optB88-vdW//rev-vdW-DF2 run on adsorbed SiCl3CH2CHCH2 on Ni–Si-terminated NiSi(010) (lattice constants ordered b < a < c) (remark: the same calculation in rev-vdW-DF2 missed its lab check on binding energies) finished: G_ads (harmonic), 10 Pa, 200 °C = -0.58 eV, G_ads (harmonic), 10 Pa, 300 °C = -0.27 eV, G_ads (harmonic), 10 Pa, 400 °C = 0.04 eV